DFT results

| compound | case | theory | remark | isotropic ²⁹Si hyperfine coupling a [MHz] | axial ²⁹Si hyperfine coupling b (A∥ = a + 2b) [MHz] |
|---|---|---|---|---|---|
| Si | Cu_Si center, charge 0, spin 1/2, about Cs symmetry, nucleus: Si with 3 Si at 2.32 to 2.39 Å and 1 Cu at 2.33 Å, 3.67 Å from the atom with the most spin | r2SCAN on HSE06 geometries | not the lowest state that a search found; not HSE06's ground state; may be spin-contaminated; sensitive to the k-mesh; rough, as it's sensitive to the k-mesh; the isotropic part lacks core polarization | 61.8 | 12.0 |
| 4H-SiC | H_i center, 4H polytype, charge 0, spin 1/2, about C3v symmetry, nucleus: Si with 4 C at 1.89 to 1.91 Å and 1 H at 1.94 Å, 1.94 Å from the atom with the most spin, mean of 3 alike | DD-PBE0 on HSE06 geometries | this charge is never the stable one; the isotropic part lacks core polarization | -34.2 | 0.52 |